DFT results

We ran r²SCAN on TiAuIn (space group P63/mmc) and found that its real part ε1 of the complex permittivity for 633 nm light is 2.7 and its ε″(633 nm) is 21.